First-principles data

Calculations on KBiTi2O6 (space group P4mm) with DFT-r2SCAN (remark: doubtful: two programs disagree under PBEsol) yield a linear birefringence (e-ray index minus o-ray index) of -0.084.

Calculations on Hf3Pt3Ge2C (space group I-4m2) with PET-OMAD-S (machine-learned potential) yield a formation energy per atom of -0.45 eV per atom.

Calculations on ScNb2Zn (space group P4/mmm) with DFT-HSE06 yield an electronic density of states near the Fermi level (within about 0.2 eV) of 0.810 states/eV per atom.

With rSCAN, we obtain for K2HfNbO6 (space group Fm-3m) an electronic density of states near the Fermi level (within about 0.2 eV) of 0.507 states/eV per atom.

With PBEsol+DMFT, we obtain for AgNiO2 (space group C2/m) a largest lasting magnetic moment of any d shell in the paramagnetic regime of 0.906 μB, an instantaneous d-shell moment (maximum over sites) of 1.461 μB and a quasiparticle mass enhancement of 2.669.

Calculations on K5AuP2 (space group R-3m) with DFT-HSE06 yield a theoretical VBM–CBM gap of 1.68 eV.

Calculations on SnSi5 (space group C2/m) with DFT-r2SCAN yield a theoretical VBM–CBM gap of 0.49 eV.

With PET-OMat-S (machine-learned potential), we obtain for ScPd2CuGa2 (space group P-3m1) a volume per atom of 15.9 Å3/atom.

With DFT-r2SCAN, we obtain for SnGe4Pb (space group Imm2) (at 3 GPa) a lattice parameter a of 4.212 Å, a cell length b of 4.129 Å, a cell parameter along the c axis of 18.17 Å, a ρ of 6.477 g/cm^3, an average nearest-neighbor distance of 2.523 Å and a mean bond length between the Pb site and its 4 nearest neighbours of 2.732 Å.

With DFT-r2SCAN, we obtain for TiPt6Pd (space group P4/mmm) (+1% (001) biaxial strain) a volume per atom of 15.2 Å3/atom.

Calculations on Nb3P2 (space group P4/mbm) with MACE-MPA-0 (machine-learned potential) yield a lowest optical phonon frequency at Γ (imaginary shown as negative) of 89.15 cm^-1.

Calculations on B2CTe (space group I-42d) with DFT-r2SCAN yield a ρ of 5.808 g/cm^3, an average nearest-neighbor distance of 1.855 Å, a lattice parameter a of 4.586 Å, a cell parameter along the c axis of 8.768 Å and a mean bond length between the Te site and its 4 nearest neighbours of 2.295 Å.

With EAM (force field), we obtain for AuAg4 (space group Immm) (remark: without LO-TO splitting) a top zone-centre optical mode of 166 cm^-1.

Calculations on FrGe2F5 (space group I4/mmm) with DFT-PBEsol yield a volume per atom of 17.4 Å3/atom.

Calculations on LaMnFeSn2 (space group I-4m2) with DFT-PBEsol (remark: not the ground state) yield a formation energy per atom of -0.19 eV per atom.

With Stillinger-Weber (force field), we obtain for zinc-blende HgSe (space group F-43m) (+2% biaxial strain in the (110) plane, other dimensions held) a strain energy per atom of 7.971 meV/atom and a half-trace of the in-plane stress tensor (compression negative) of 2.190 GPa.